Calculated properties

compound; space group; functional; remark; alloy formation enthalpy from the Cm parent compounds Cd3ZnS4 and Cd3HgS4 [meV atom⁻¹]
Cd9ZnHg2S12; Cm; r²SCAN+D4; doubtful: it includes the strain energy of another functional's geometry; -3.133